DFT results

According to HSE06, a Fe substitutional in C (Fd-3m) (minimum-energy configuration at every charge state) has a change in formation energy at a hydrostatic volume change of -1.5% (charge 0) of 346 meV, a change in formation energy at a hydrostatic volume change of +1.5% (charge 0) of -337 meV, a change in formation energy at -2% biaxial strain in the (001) plane in the most favourable orientation (charge 0) of 806 meV, a change in formation energy at +2% biaxial strain in the (001) plane in the most favourable orientation (charge 0) of -793 meV, a change in formation energy at -1% strain under uniaxial stress along [110] in the most favourable orientation (charge 0) of 198 meV and a change in formation energy at +1% strain under uniaxial stress along [110] in the most favourable orientation (charge 0) of -199 meV.
According to HSE06, Al-site La complexed with Al-site Ge in sapphire (Al2O3) (minimum-energy configuration at every charge state) (remark: the supercell may bias an open shell's anisotropy; not checked against measurements) has a change in formation energy at a hydrostatic volume change of -1.5% (charge +2, Fermi level at the valence band top) of 490 meV, a change in formation energy at a hydrostatic volume change of +1.5% (charge +2, Fermi level at the valence band top) of -480 meV, a change in formation energy at -2% biaxial strain in the (001) plane (charge +2, Fermi level at the valence band top) of 1367 meV, a change in formation energy at +2% biaxial strain in the (001) plane (charge +2, Fermi level at the valence band top) of -860 meV, a change in formation energy at -1% strain under uniaxial stress along [100] in the most favourable orientation (charge +2, Fermi level at the valence band top) of 213 meV and a change in formation energy at +1% strain under uniaxial stress along [100] in the most favourable orientation (charge +2, Fermi level at the valence band top) of -187 meV.